Compound, System, Theory, Remark, a_iso(⁷³Ge) [MHz], Uniaxial part (A∥ − A_iso)/2 of the Ge-73 hyperfine tensor [MHz]
alpha-germanium, "substitutional cobalt atom (Co_Ge), at the measured lattice, charge -1, spin 1, about C3v symmetry, nucleus: Ge with 4 Ge at 2.45 to 2.46 Å, 6.14 Å from the atom with the most spin, mean of 3 alike", DD-PBE0 on HSE06 geometries, a mean over unlike nuclei or directions; sensitive to the k-mesh; the isotropic part lacks core polarization, -3.38, 0.13